Computed values

We ran PW91 on Mg3Ti2O7 (Cmc21, no. 36) ((001) plane strained biaxially by +2.4%) and found that its hole mass (harmonic mean over directions) is 1.097 m_e.
We ran PBE on Hf3ZrO8 (Amm2, no. 38) (remark: doubtful) and found that its hole mass (harmonic mean over directions) is 1.206 m_e.
We ran HSE06@PBE on cubic potassium hexabromoplatinate and found that its theoretical band gap is 2.16 eV.
When CdZn3S2Te2 (Cmm2, no. 35) ((010) plane strained biaxially by +2%) is calculated with r2SCAN, the theoretical smallest direct gap is 1.177 eV.
We ran LDA (VWN) on HfW3O8 (C2/m) and found that its density of states within about 0.4 eV of the Fermi level is 0.441 states/eV per atom.
When TiHfCN (P4/mmm) (+2% biaxial strain in the (001) plane, other dimensions held) is calculated with PBE (remark: without LO-TO splitting), the highest zone-center phonon frequency is 566 cm-1.
We ran PBE on a two-dimensional (2D) nanosheet of PtSSe and found that its theoretical smallest direct gap is 1.655 eV.
When ThPd2Ge2 (I4/mmm) is calculated with SevenNet-0 (machine-learned potential), the shear modulus (Hill average) is 19.02 GPa, the Young's modulus (Hill average) is 54.27 GPa, the elastic constant C11 is 156.8 GPa, the elastic constant C12 is 89.73 GPa, the elastic constant C13 is 116.5 GPa and the elastic constant C33 is 164.8 GPa.